Simulation summary

MgNi6As4 [P-6m2, no. 187] by r2SCAN meta-GGA => bulk modulus B 152 GPa
Co8Ir [I4/mmm, no. 139] by r2SCAN meta-GGA => bulk modulus B 213 GPa
Nb2Cr2C3 [P4/mmm, no. 123] by r2SCAN meta-GGA => bulk modulus B 231 GPa
Rh4In3Al [P4/mmm] by r2SCAN meta-GGA => bulk modulus B 181 GPa
VTcGa [I4mm, no. 107] by r2SCAN meta-GGA => bulk modulus B 195 GPa
V5SiC2 [Cmcm, no. 63] by r2SCAN meta-GGA => bulk modulus B 231 GPa
rock-salt ScSb by r2SCAN meta-GGA => bulk modulus B 71 GPa [experiment: bulk modulus = 58 GPa]
Ta2MoIr [Fm-3m, no. 225] by r2SCAN meta-GGA => bulk modulus B 271 GPa
Rh2Cd5 [Pbam, no. 55] by r2SCAN meta-GGA => bulk modulus B 104 GPa
Y(OH)2Cl [P21/m] by r2SCAN+rVV10 => bulk modulus B 58 GPa
Na2SiP2 [Ibam] by r2SCAN meta-GGA => bulk modulus B 35 GPa
Mn6ZnGaN2 [Fm-3m, no. 225] by r2SCAN meta-GGA => bulk modulus B 120 GPa
Cd3BeTe4 [P-43m, no. 215] by r2SCAN+rVV10 => bulk modulus B 46 GPa
MoZn3 [Pm-3m, no. 221] by r2SCAN meta-GGA => bulk modulus B 154 GPa
Mn6Co6Ga3Ge [R3m] by r2SCAN meta-GGA => bulk modulus B 146 GPa
FeBi2 [I4/mcm, no. 140] by r2SCAN meta-GGA => bulk modulus B 67 GPa
Mn3AlC [Pm-3m, no. 221] by r2SCAN meta-GGA => bulk modulus B 116 GPa
cubic K2TeCl6 [Fm-3m] by r2SCAN+rVV10 => bulk modulus B 19 GPa
Sr5Cu2O8 [I4/mmm, no. 139] by r2SCAN meta-GGA => bulk modulus B 107 GPa
Rb2SiAs2 [Ibam, no. 72] by r2SCAN+rVV10 => bulk modulus B 24 GPa
ordered CuGa0.5Al0.5Te2 [I-4, no. 82] by r2SCAN meta-GGA => bulk modulus B 55 GPa
Mn3Fe3Ga2 [P-4m2, no. 115] by r2SCAN meta-GGA => bulk modulus B 115 GPa
NbFe4Au [F-43m, no. 216] by r2SCAN meta-GGA => bulk modulus B 162 GPa
calcite-type FeBO3 by r2SCAN+U => bulk modulus B 196 GPa [experiment: bulk modulus = 223.5 GPa (trigonal, 298 K, adiabatic, Hill average from measured single-crystal stiffnesses, Brillouin scattering)]